Computed values

* boundary diffusion of Mn in hcp Ru along the (10-11)[1-210] symmetric tilt boundary: DFT (r2SCAN) (remark: this method missed its lab check) Em(Mn_Ru–V_Ru) along [1-210] 1.89 eV, Em(Mn_Ru–V_Ru) along [10-1-2] 2.40 eV, migration energy of the Mn interstitial or interstitialcy along [1-210] 0.96 eV, migration energy of the Mn interstitial or interstitialcy along [10-1-2] 2.26 eV